DFT results

Formula & Space group & Case & Method & Remark & Result \\
\hline
alpha-Al2O3 & R-3c & Hf on Al's site next to interstitial O, charge -1, C1 symmetry, local vibrational mode: the 3rd highest of 3 & DFT (r2SCAN) & its lab check passed, but had no case like this; less sure, as it changed much in a smaller cell; may lie within the host's longitudinal optical band & mode frequency (harmonic) 897 cm-1; ω$_{harm}$ (¹⁶O→¹⁸O at defect O) 889 cm-1 \\
Ru & P6$_{3}$/mmc, No. 194 & ordered substitutional alloy with Ir occupying 1/16 of the Ru sites, neutral Ru15Ir cell of symmetry P-6m2 & DFT-PBEsol & - & mean lattice parameter ⟨a⟩ (host-cell basis) 2.693 angstrom; average lattice parameter c referred to the host unit cell 4.255 angstrom \\
clean c-TaN(100) with a distorted structure & - & C atom (bonded to 3 H and Al, and to Ta of the surface) of intact adsorbed AlMe2Cl, coverage 0.65 per nm² & RPBE ΔSCF on r²SCAN+rVV10 geometries & its lab check passed, but had no case like this; the thin slab distorts; the surface is metastable, as it has a lower form; the slab is probably too thin, so it may be 0.4 eV off & BE(C 1s) relative to the Fermi edge with single-line experimental calibration 284.63 eV \\
In-doped MgZnO$_{2}$ (Pmc2₁) with 3.12% of the Zn sites replaced by In (6.6×10²⁰ cm⁻³) & - & ordered alloy, periodic array of neutral dopants, at the undoped r2SCAN lattice, no spin-orbit coupling & TASK on r²SCAN geometries & the same calculation in HSE06 missed its lab check & shift of the absorption onset to higher energy on filling the rigid bands of the undoped host with as many electrons 0.695 eV; m*$_{opt}$ (undoped host, rigid bands, same electron concentration) 0.459 mₑ; unscreened plasma frequency ħω_p (rigid-band model of the undoped host, same electron density) 1.41 eV \\
clean monoclinic HfO$_{2}$(001) surface & - & Cl atom (bonded to Zr, and to Hf of the surface; one of 2 alike) of intact adsorbed ZrCl4, coverage 0.95 per nm² & PBEsol ΔSCF on r²SCAN+rVV10 geometries & its lab check passed, but had no case like this; the surface is metastable, as it has a lower form; partly dissociated, with a bond stretched by over 18%; a bond of the surface opens & Cl 2p3/2 binding energy (referenced to the vacuum level of the adsorbate-free surface, calibrated to one measured line) 204.18 eV \\
the reaction N2* → 2 N* on Rh(100) & - & - & rev-vdW-DF2 & this method missed its lab check & reaction barrier measured from the adsorbed reactant 1.37 eV; saddle-point energy with respect to the gaseous reactant 0.63 eV \\
beta-Si$_{3}$N$_{4}$ & - & Si-site Cd, charge -1, spin 1/2, about Cs symmetry, nucleus: Si with 4 N at 1.72 to 1.73 Å, 1.73 Å from the atom with the most spin, the lower in isotropic coupling's size of 2 such & DD-PBE0 on HSE06 geometries & the isotropic part lacks core polarization & ²⁹Si a$_{iso}$ 27.9 MHz; axial component b of the ²⁹Si hyperfine tensor (A∥ = a + 2b) 0.51 MHz \\
reaction in water with HCl and Si(OH)$_{3}$(OIn(OH)$_{2}$(H$_{2}$O)) as reactants and Si(OH)$_{4}$ and InCl(OH)$_{2}$(H$_{2}$O) as products & - & undissociated molecules at 1 mol/L in pure water, no explicit solvent & PBE0-D3(BJ)/SMD//B3LYP-D4 & checked against only a few measurements & Δ$_{r}$G(25 °C) -80.3 kJ mol⁻¹ \\
TS1 along the solution-phase (water) Si-Si bond-cleavage path of SiH$_{2}$(OH)-SiH$_{3}$, a Si cluster model, by the NH$_{2}$O⁻ ion & - & 3 further explicit waters, etchant at 1 mol/L, associative path; at this point: Si-O forms & B3LYP-D4/C-PCM & - & interatomic distance r(Si-Si) for the bond to the departing group 2.343 angstrom; modulus of the imaginary frequency ω$_{i}$ 89 cm-1; d(Si–O) of the forming bond 2.308 angstrom; angle between the incoming and leaving groups at the reaction center 78 deg \\
cubic BN & - & Ar$_{i}$ diffusion, path: the lowest for long-range travel, charge 0 & DFT (r2SCAN) & a rival form or path lies close; not checked against measurements & migration volume (positive if pressure raises the barrier) 0.8 Å^3; strain derivative of the migration barrier for biaxial strain in the (001) plane (tensile positive), minimum over orientations -145 meV/%; rate of change of the diffusion barrier with equibiaxial tensile strain in the (001) plane, highest value over orientations 27 meV/%; min. dE_m/dε over orientations (uniaxial stress ∥ [110], tensile ε > 0) -203 meV/%; (∂E$_{m}$/∂ε)_max over orientations, uniaxial stress along [110], tension positive 230 meV/% \\
reaction EtCpH* → (EtCp)* + H* on Al/Ru-terminated RuAl(110) & - & EtCpH: 1-ethylcyclopentadiene & harmonic transition-state theory on RPBE//rev-vdW-DF2 & - & log10 of the rate constant of the forward reaction in s⁻¹ at 200 °C 7.7; log10 of the rate constant of the forward reaction in s⁻¹ at 300 °C 8.6; log10 of the rate constant of the forward reaction in s⁻¹ at 400 °C 9.2; log10 of the site-normalized backward rate constant in s⁻¹ at unit coverages, 300 °C 4.6; log10 of the reactive sticking coefficient at 300 °C -6.0 \\
monoclinic ZrO$_{2}$ & P2$_{1}$/c, No. 14 & complex formed by Zr-site Mg and an O vacancy, charge +1, spin 1/2, on the O site with 3 Zr at a mean 2.09 Å, about C1 symmetry, nucleus: Mg with 6 O at 2.06 to 2.19 Å, part of the defect, 2.19 Å from the atom with the most spin & DD-PBE0 on HSE06 geometries & this charge is never the stable one & C$_{Q}$(²⁵Mg) -8.40 MHz; ∫(ρ↑ − ρ↓) dV over the atom's Voronoi cell -0.003 electrons \\
surface reaction SiHCl$_{3}$* → SiHCl$_{2}$* + Cl* on the silicon-terminated (111) face of C54-phase TiSi$_{2}$ at an initial N(CH$_{3}$)$_{2}$ coverage of 3.7 per nm² & - & 1.36 nm² cell & harmonic transition-state theory on r²SCAN+rVV10//rev-vdW-DF2 & the same calculation in rev-vdW-DF2 missed its lab check on clean surfaces' barriers; the layer rearranges into a higher form than its reference, and a lower one may exist; the barrier may be too high, as the path starts above the reactants' lowest state; the surface itself rearranges; only an estimate, as no saddle converged & log10 of the site-normalized backward rate constant in s⁻¹ at unit coverages, 300 °C -0.2 \\
gas-phase dissociation BCpMe2 → BCpMe + CH3 & - & - & ωB97M-V//ωB97X-D3(BJ) & not checked against measurements & energy required to break the bond at T = 0 K 4.08 eV \\
the Al vacancy on Al/Ru-terminated Os2Al3-type Ru2Al3(110) & - & ideal cut & DFT-PBEsol & not checked against measurements; its lowest form is Ru vacancy plus Ru on Al's site; this ideal face wouldn't be stable in equilibrium; uses lower magnetic states in which it wasn't relaxed & E$_{f}$,eff (300 °C, stoichiometric bulk reference) 1.60 eV \\
Si & - & complex formed by a C substitutional and a Pt substitutional, net spin 0 μB at charge 0 and 1 μB at charge -1 & hybrid DFT (HSE06) & such values missed their lab check & reorganisation energy λ for q = 0, starting at the q = -1 equilibrium geometry 0.11 eV; electron–phonon coupling strength (Huang–Rhys factor) in charge state 0, from the geometry of charge state -1 5.1; effective vibrational energy ħΩ of the charge 0 state along the 0/-1 configuration coordinate 22 meV; reorganisation energy λ for q = -1, starting at the q = 0 equilibrium geometry 0.11 eV; electron–phonon coupling strength (Huang–Rhys factor) in charge state -1, from the geometry of charge state 0 5.0; effective vibrational energy ħΩ of the charge -1 state along the 0/-1 configuration coordinate 21 meV \\
free-standing 2H-MoTe$_{2}$ monolayer containing Co_Mo beside V_Te & - & - & dielectric-dependent range-separated hybrid r²SCAN & - & most stable charge state for E$_{F}$ at midgap 0.00 e; q$_{max}$ (stable charge states) 1 e; lowest thermodynamically stable charge state -2 e \\
clean NiSi(010) slab (Miller indices referred to the Pnma cell with b shortest) & - & C atom (bonded to 2 H and 2 C) of intact adsorbed CpH, coverage 0.89 per nm² & PBEsol ΔSCF on r²SCAN+rVV10 geometries & not checked against measurements; the thin slab distorts; the surface is metastable, as it has a lower form & core-level C 1s binding-energy shift (relative to C bonded to 2 H and 2 C in gaseous CpH, after adding the adsorbate-free surface's work function) -1.77 eV \\
COOH* fragmentation step giving CO* + OH* on a Ti$_{5}$Si$_{3}$(0001) slab with an Si/Ti mixed termination & - & - & rev-vdW-DF2 & this method missed its lab check; the program warned about an electronic state & reaction barrier measured from the adsorbed reactant 0.17 eV \\
(101)-oriented alpha-cristobalite SiO$_{2}$ with a silanol number of 4.9 OH/nm2 (all single silanols) & - & reaction Zr-O-H* + ZrCl4 → Zr-O-ZrCl3* + HCl (next cycle's ligand exchange; following O-H* + ZrCl4 → O-ZrCl3* + HCl and then O-ZrCl3* + H2O → O-ZrCl2(OH)* + HCl and then O-ZrCl2(OH)* + H2O → O-ZrCl(OH)2* + HCl and then O-ZrCl(OH)2* + H2O → O-Zr(OH)3* + HCl; the grafted Zr is bonded to one O and one OH of the surface), 1.63 nm² cell & r²SCAN+rVV10 & - & calculated thin-slab band gap with surface states for the starting surface 6.41 eV; calculated electronic gap of the thin slab model with its surface states in the TS structure 4.68 eV; calculated thin-slab band gap including surface states after the reaction and removal of any gaseous product 4.92 eV \\
cubic AlAs & F$\bar{4}$3m, No. 216 & Al PKA, bonded to 4 As, 144-atom cell at 0 K, kicked along [-1 1 0.2], 43° from pointing at a bonded neighbour, on a line that passes 0.6 Å from the Al atom 4.0 Å ahead, one trajectory after a recoil of 10.9 eV & r²SCAN molecular dynamics & - & displacement of the primary knock-on atom from its lattice site at 3.84 fs 0.34 angstrom; displacement of the primary knock-on atom from its lattice site at 5.15 fs 0.45 angstrom; displacement of the primary knock-on atom from its lattice site at 7.84 fs 0.67 angstrom; displacement of the primary knock-on atom from its lattice site at 10.71 fs 0.89 angstrom; displacement of the primary knock-on atom from its lattice site at 17.05 fs 1.32 angstrom; displacement of the primary knock-on atom from its lattice site at 23.72 fs 1.73 angstrom \\
La at an Ti site in a-Ru$_{50}$Ti$_{50}$ & - & mean over sites & RPBE on r²SCAN geometries & not checked against measurements; a learned potential made the glass; only 1 site gave a value & formation energy of the substitutional atom, bulk La and Ti references 2.08 eV \\
GaN & - & complex formed by N-site S and a Ga vacancy, charge 0, spin 1, about C1 symmetry, nucleus: Ga with 4 N at 1.93 to 1.96 Å, 1.93 Å from the atom with the most spin, the lower in isotropic coupling's size of 2 such & DD-PBE0 on HSE06 geometries & the isotropic part lacks core polarization & gallium-69 contact hyperfine constant -47.9 MHz; dipolar hyperfine coupling T(⁶⁹Ga) (A∥ = A$_{iso}$ + 2T) 0.61 MHz \\
nitrided SiO$_{2}$/4H-SiC (polar faces) & - & C atom (bonded to 3 Si at 1.80 to 1.85 Å; 1.6 Å from the defect's centre; 0.9 Å into the 4H-SiC from the interface at the C face (000-1) of 4H-SiC) at interstitial H (charge -1; 0.5 Å into the amorphous SiO2 from the interface at the C face (000-1) of 4H-SiC) in a stack & HSE06 ΔSCF & atoms' shifts narrowly missed their lab check; one small model of the interface; its carriers may lie in a trap of the stack's own; the H stays a proton, with its electrons on the stack's own atoms & change in the same atom's C 1s binding energy on introducing the defect -3.79 eV \\
a-InGaZnO$_{4}$ model prepared by cooling at 3 K/ps & - & O atom (bonded to 1 In, 1 Ga and 1 Zn; 3.81 Å from the defect) at an O vacancy holding one H (charge -1; as H on metal; the missing O was bonded to 2 In and 1 Zn; nearest metals In at 1.8 Å, In at 1.9 Å, Zn at 2.2 Å, Ga at 3.3 Å and Zn at 3.5 Å) & DFT (r2SCAN) & such values missed their lab check; a learned potential made the glass; it may ionize in a larger cell; metals trap two of the electrons, and in HSE06 such forms are almost never as stable as charge +1 & oxygen-17 quadrupolar coupling C_Q 5.42 MHz; quadrupolar asymmetry 0.40 \\
amorphous GaZnO_x (Ga/Zn = 1/5) & - & O atom (bonded to 4 Zn; 3.12 Å from the defect) at interstitial H (charge -1; as a hydroxyl; nearest metals Zn at 2.5 Å, Zn at 2.6 Å, Zn at 2.7 Å, Zn at 2.8 Å and Zn at 2.9 Å) & HSE06 on r²SCAN geometries & such values missed their lab check; a learned potential made the glass; metals trap two of the electrons, and in HSE06 such forms are almost never as stable as charge +1; includes a lasting rearrangement of the glass & oxygen-17 quadrupolar coupling C_Q 2.05 MHz \\
substitutional defect Si_Se in an unsupported 1T-HfSe$_{2}$ sheet one monolayer thick & - & - & r²SCAN+rVV10 & depends on the cell's size; such values missed their lab check & (-/0) level relative to the valence band maximum 0.64 eV; (-/0) level's depth below the conduction band minimum 0.31 eV; vacuum-referenced (0/-1) charge transition level -5.26 eV \\
unmodified NiAl (110) surface & - & ordered monolayer of the carboxylic acid C9H18O2 (R-COOH → RCOO* + ½ H2, R = octyl), 3.46 molecules per nm², 2 per cell & optB88-vdW on rev-vdW-DF2 geometries & not checked against measurements; noisy by about 0.05 eV & work function of the surface without the monolayer 4.88 eV \\
reaction Co(tmeda)Cl2* + O* → Co(CH3N(CH3)CH2CHN(CH3)CH3)Cl2* + OH* on Co(0001) & - & tmeda: tetramethylethylenediamine & rev-vdW-DF2 & this method missed its lab check; a bond is so stretched that an adsorbate may be little more than its pieces; the barrier may be far too high, as the path may not begin at the reactant's lowest pose; further bonds break past the saddle & E$_{a}$ relative to separately adsorbed reactants 2.70 eV \\
MoH2(EtCp)2 adsorbed on Mo(110) precovered with 9.1 H per nm² & - & 1.75 nm² cell & rev-vdW-DF2 & an adsorbate's ring lies on the surface, and has nearly left its metal & adsorbate net charge from Bader charge analysis -1.35 e; work function change upon adsorption, ΔΦ -1.04 eV; highest harmonic wavenumber of the adsorbate 3145 cm-1 \\
hydrogen interstitial (H_i) in amorphous In-Si oxide with In:Si = 5:1 & - & Fermi level at the conduction band minimum, against ½H2 & hybrid DFT (HSE06) & a learned potential made the glass; not checked against measurements & standard deviation of the defect formation energy across sites (q = +1) 0.28 eV; site-to-site standard deviation of the defect formation energy (q = -1, hydride only for q = -1) 0.23 eV \\
reaction Ni(CO)$_{4}$(g) + 2 Si$_{2}$H$_{6}$(g) → NiSi$_{2}$(s) + 4 CO(g) + 2 H$_{2}$(g) + 2 SiH$_{4}$(g), per Ni(CO)$_{4}$ consumed & - & - & optB88-vdW//rev-vdW-DF2 & this method missed its lab check, putting depositions too far uphill & reaction energy from total electronic energies 1.38 eV; reaction free energy at 200 °C with each gas at 1 bar -1.73 eV; reaction free energy at 300 °C with each gas at 1 bar -2.31 eV; reaction free energy at 400 °C with each gas at 1 bar -2.89 eV \\